DFT results

crystal	space group	theory	result
HfPdPt	I4mm	r²SCAN	volume per atom 17 Å^3/atom
monoclinic Li₂MnS₄Zr	P2/m, no. 10	r²SCAN	dNN(Zr–S) 2.55 Å; dNN(Mn–S) 2.57 Å; dNN(Li–S) 2.59 Å
dittmarite-type KMnPO₄·H₂O	-	r2SCAN+U	volume per atom 12 Å^3/atom
monoclinic CsO₈PdS₂	C2/m, no. 12	r²SCAN	net magnetization 0.0 μB per atom